DFT results

D019 Mn<sub>3</sub>Ga; r²SCAN; magnetisation with spins free to turn: 0.00 T; lead of the lowest order, collinear or not, over parallel spins: 171 meV per magnetic atom